Simulation summary

Sn3GeSi2N8 in Pm by HSE06@PBE => theoretical band gap 2.27 eV
In3P2Sb in I-4m2, (100) surface plane, film 8.8 angstroms in thickness by PBE => specific surface energy 0.43 J m-2
Pt2HfS6 in P-31m, atomically thin sheet, 2 layers thick by PBE+D3(BJ) => direction-averaged hole mass m_h (harmonic mean) 1.014 m_0
CdCl2-type NiCl2 by r2SCAN => total magnetic moment per atom 0.67 μ_B/atom